DFT results

hcp tin in P63/mmc, hexagonal was studied in LDA (remark: doubtful), where its average Fermi velocity equals 12.36 10⁵ m/s.
Within r2SCAN+SOC, L12 PtCu3 (+3% axial strain in the [110] direction) (remark: doubtful) is found to have an average Fermi velocity of 5.326 10⁵ m/s.
rubidium praseodymium selenide (RbPrSe2) in R-3m, rhombohedral was studied in LDA (VWN), where its average Fermi velocity equals 0.260 10⁵ m/s, its spin polarization near E_F equals 100 % and its largest atomic spin magnetic moment equals 2.039 μ_B.
Sc2CoPb intermetallic in P4/mmm, tetragonal was studied in MGGAC, where its average Fermi velocity equals 5.085 10⁵ m/s and its spin polarization near E_F equals 3.11 %.
Au2InBi intermetallic in P4/mmm, tetragonal (-2.25% axial strain in the [100] direction) was studied in r2SCAN (remark: doubtful), where its average Fermi velocity equals 10.25 10⁵ m/s.
RuPd3 intermetallic in Pm-3m, cubic was studied in rSCAN (remark: doubtful), where its average Fermi velocity equals 3.436 10⁵ m/s.
Within AM05, AgZnIn2 intermetallic in R-3m, rhombohedral (remark: doubtful) is found to have an average Fermi velocity of 9.713 10⁵ m/s.
TaRu2In intermetallic in Fm-3m, cubic was studied in LDA (VWN), where its average Fermi velocity equals 2.772 10⁵ m/s.
Within r2SCAN, ZrZnPbAl intermetallic in Pmmm, orthorhombic ((001) plane strained biaxially by -2.4%, remaining dimensions unchanged) (remark: doubtful) is found to have an average Fermi velocity of 6.175 10⁵ m/s.
molybdenum gallium carbide (Mo2GaC) in P-6m2, hexagonal (+1.5% shear, axes [1-100] and [11-20]) was studied in r2SCAN, where its average Fermi velocity equals 3.755 10⁵ m/s, its strain energy equals 0.881 meV atom⁻¹ and its shear component of the stress tensor equals 1.241 GPa.
Within vdW-DF-cx, Lu2IrCo intermetallic in P4/mmm, tetragonal (under 5 GPa pressure) is found to have an average Fermi velocity of 4.331 10⁵ m/s, a spin polarization near E_F of 27.79 % and a largest atomic spin magnetic moment of 0.430 μ_B.
bismuth monotelluride (BiTe) in Fm-3m, cubic was studied in N12-SX (remark: doubtful), where its average Fermi velocity equals 13.45 10⁵ m/s.